First-principles data

Task: estimate the vdW-DF2 result for a neutral boron vacancy defect in tetragonal HfFe2B2 (I4/mmm) (pure-element reservoirs, 40-atom supercell) (remark: doubtful: it includes the strain energy of another functional's geometry).
Answer: ΔE_f 1.82 eV

Q: What does DFT-r2SCAN give for a neutral interstitial boron atom in rhombohedral Mo8Ga40Ge (R-3) (pure-element reservoirs, 49-atom supercell)?
A: The ΔE_f is 0.86 eV.

Q: What does r2SCAN+D3(BJ)-ATM give for a neutral scandium-on-bismuth antisite defect in a sheet of ScBiTe3 (pure-element reservoirs, 35-atom supercell)?
A: The ΔE_f is -2.97 eV.

Q: What does DFT-PBEsol give for a neutral tin-on-sulfur antisite defect (next to 1 Cu, 1 In and 2 Sn) in orthorhombic AgCuIn2Sn2S8 (Imm2) (pure-element reservoirs, 28-atom supercell)?
A: The ΔE_f is 2.07 eV.